scandium disilicide in No. 63
functional: PBEsol
Debye temperature from elastic wave velocities: 631.0 K

La4Zn2Mg in R-3m
functional: HSE06
V/N: 30.2 Å3/atom

CuNiAgIn in Pmm2
functional: SevenNet-0 (machine-learned potential)
V/N: 15.3 Å3/atom

Sn2Te3 in No. 166
functional: rVV10
V/N: 33.7 Å3/atom

Cu7Fe in No. 139
functional: PBEsol
lowest optical-branch frequency at the BZ center (negative for an imaginary mode): 134.4 cm^-1

tin ditelluride in No. 205
functional: PBEsol
V/N: 34.8 Å3/atom

Co4MoTa in No. 164
functional: r²SCAN
formation enthalpy: -0.04 eV atom⁻¹

Ag5Cu in No. 65, +3% (001) biaxial strain
functional: r²SCAN
maximum first-shell Cu–neighbour separation r_max: 2.915 Å
out-of-plane strain normal to (001): -4.916 %

InCo2Mn in No. 225
functional: PBEsol
lowest optical-branch frequency at the BZ center (negative for an imaginary mode): 203.8 cm^-1

Sc5Pt4In in P4/mmm
functional: PET-OMat-S (machine-learned potential)
V/N: 19.0 Å3/atom

C8H28F6N2O4V2 in P-1
functional: HSE06+D3(BJ)
magnetic moment per atom: 0.04 Bohr magnetons per atom

DyY9FeIn3 in P63/mmc
functional: PBE
formation enthalpy: -0.28 eV atom⁻¹